According to r2SCAN+rVV10, ZnO(101̄0) [P6₃mc]/BeS(110) [F4̄3m] has an interface separation energy of 0.970 J m⁻², a shortest distance across the interface of 1.53 Å and an interface dipole of -0.515 eV.
According to DFT (r2SCAN), Rh5Ir3 [P4/mmm] has a crystal density of 16.29 g/cc, an energy above the lowest-energy combination of other phases of 10 meV per atom, an E_coh per atom of 6.09 eV atom⁻¹ and a Fermi-level density of states of 1.10 per eV per atom.
At the DFT (r2SCAN) level, a Gd₅Si₃/Ge(100) Schottky contact shows an interface energy of -0.509 J m⁻².
According to r2SCAN+rVV10 with HSE06 band edges, MnPt(001) [P4/mmm] on a ZnTe(100) [F4̄3m] substrate (remark: this method failed a lab check: a barrier's change between two metals on one substrate) has a Schottky barrier height for electrons of 1.61 eV and a Schottky barrier height for holes of 0.427 eV.
At the r2SCAN+rVV10 level, K₂MgH₄(001) [I4/mmm]/ZnS(110) [F4̄3m] shows an interface separation energy of 0.474 J m⁻², a shortest distance across the interface of 1.62 Å and an interface dipole of -2.44 eV.
At the r2SCAN+rVV10 level, TaAs₂(201̄) [C2/m]/CdS(110) [F4̄3m] (remark: this method failed a lab check: work of separation) shows an interface separation energy of 0.720 J m⁻².
At the r2SCAN+rVV10 level, AlN(0001)A [P6₃mc]/Zn₂SnO₄(101) [Imma] [spinel (111)] shows an interface separation energy of 4.61 J m⁻², a shortest distance across the interface of 1.80 Å and an interface dipole of -0.257 eV.
At the r2SCAN+rVV10 with HSE06 band edges level, Ag(100) [Fm3̄m] on a SrO(100) [Fm3̄m] substrate (remark: this method failed a lab check: a barrier's change between two metals on one substrate) shows a Schottky barrier height for electrons of 2.41 eV and a Schottky barrier height for holes of 2.37 eV.
At the r2SCAN+rVV10 level, Cr(110) on Y2Si2O7(110) (thortveitite structure) (remark: this method failed a lab check: a work of adhesion's change between two substrates) shows a work of interfacial separation per unit area of 1.59 J m⁻², a W_adh (upper limit 2 × metal surface energy) of 1.59 J m⁻² and a contact angle θ of 120 °.
At the r2SCAN+rVV10 with HSE06 band edges level, HfSiS(001) [P4/nmm] on an AlInP₂(100) [P4̄m2] [zincblende (110)] substrate, fit 2 (remark: this method failed a lab check: a barrier's change between two metals on one substrate) shows a Schottky barrier height for electrons of 1.25 eV and a Schottky barrier height for holes of 0.935 eV.
According to r2SCAN+rVV10 with HSE06 band edges, Fm-3m TiN(100) on P-3m1 SrMg2As2(10-11) (remark: this method failed a lab check: a barrier's change between two metals on one substrate) has a Schottky barrier height for electrons of 0.779 eV and a Schottky barrier height for holes of 1.08 eV.
According to r2SCAN+rVV10 with HSE06 band edges, BeO(112̄0) [P6₃mc] grown on InSb(110) [F4̄3m] has a valence-band edge of the film above that of the substrate of -4.01 eV and a conduction-band edge of the film above that of the substrate of 5.49 eV.
According to r2SCAN+rVV10, Pm-3m Ti3AlN(100) on Pm-3m SrHg(110) has an interface separation energy of 1.75 J m⁻², a shortest distance across the interface of 2.87 Å and a work function difference (film minus the substrate) of 1.28 eV.
According to r2SCAN+rVV10, TaC(100) [Fm3̄m]/MgF₂(110) [P4₂/mnm] (remark: this method failed a lab check: work of separation) has an interface separation energy of 0.840 J m⁻².
At the DFT (r2SCAN) level, a-ZrO₂ with a Ru₃Pt overlayer (remark: a learned potential made the glass; this method failed a lab check: effective work function on HfO₂) shows a metal gate effective work function of 4.64 eV.
According to r2SCAN+rVV10, Fm-3m CsF(100) on Pm-3m CsAu(100) has an interface separation energy of 0.249 J m⁻², a shortest distance across the interface of 2.89 Å and an interface dipole of 0.358 eV.